YSc2MgGa4 (R-3m) | r2SCAN | Im ε_inter at ħω = 0.5 eV: 60 | Im ε_inter at ħω = 0.75 eV: 42 | Im ε_inter at ħω = 1 eV: 32 | Im ε_inter at ħω = 1.25 eV: 33 | Im ε_inter at ħω = 1.5 eV: 25 | Im ε_inter at ħω = 2 eV: 24
Sc5Rh4Sn (P4/mmm) | r2SCAN | Im ε_inter at ħω = 0.5 eV: 63 | Im ε_inter at ħω = 0.75 eV: 63 | Im ε_inter at ħω = 1 eV: 44 | Im ε_inter at ħω = 1.25 eV: 32 | Im ε_inter at ħω = 1.5 eV: 23 | Im ε_inter at ħω = 2 eV: 15
IrPtSn2 (P-3m1) | r2SCAN | Im ε_inter at ħω = 0.5 eV: 7.5 | Im ε_inter at ħω = 0.75 eV: 5.6 | Im ε_inter at ħω = 1 eV: 6.4 | Im ε_inter at ħω = 1.25 eV: 14 | Im ε_inter at ħω = 1.5 eV: 24 | Im ε_inter at ħω = 2 eV: 13
Sr6P2ON (C2/m) | r2SCAN+rVV10 | Im ε_inter at ħω = 0.5 eV: 8.2 | Im ε_inter at ħω = 0.75 eV: 5.5 | Im ε_inter at ħω = 1 eV: 3.5 | Im ε_inter at ħω = 1.25 eV: 1.2 | Im ε_inter at ħω = 1.5 eV: 0.63 | Im ε_inter at ħω = 2 eV: 0.24